First-principles data

With r2SCAN+rVV10//rev-vdW-DF2, we obtain for the reaction MoBr4* + SiI3* → MoBr3* + SiBrI3* on Si-terminated tetragonal MoSi2(112) (remark: this method puts whole depositions too far uphill) a Δ_rE for separately adsorbed species of -0.33 eV. With rev-vdW-DF2, we obtain for the reaction Si2H6(g) → 2 Si(s) + 3 H2(g) (remark: not checked against measurements) a ΔE_elec of reaction of -0.58 eV, a free energy change of the reaction at 200 °C, 1 bar of each gas of -1.56 eV, a free energy change of the reaction at 300 °C, 1 bar of each gas of -1.74 eV and a free energy change of the reaction at 400 °C, 1 bar of each gas of -1.92 eV. With BEEF-vdW + harmonic transition-state theory on rescaled rev-vdW-DF2 geometries and vibrations, we obtain for outward diffusion of O at the Ir(111) surface (the most weakly bound atom of an adsorbed layer of 10.3 O atoms/nm² (6 per cell), with the others left on the surface, from its most stable site 2.15 to 4.3 Å deep to that up to 2.15 Å deep) (remark: not checked against measurements) a common logarithm of the first-order rate constant (s⁻¹) at 200 °C of -6.5, a common logarithm of the first-order rate constant (s⁻¹) at 300 °C of -3.0 and a common logarithm of the first-order rate constant (s⁻¹) at 400 °C of -0.6. Calculations on Ruddlesden-Popper Ca2HfO4 (stress-free, space group Pbca) with r2SCAN+rVV10 (remark: not checked against measurements) yield a relative contribution of O orbitals to the VB edge of 0.93, a relative contribution of Ca orbitals to the VB edge of 0.05, a Hf weight at the conduction band minimum (CBM) of 0.76, a Ca weight at the conduction band minimum (CBM) of 0.19 and an O weight at the conduction band minimum (CBM) of 0.05.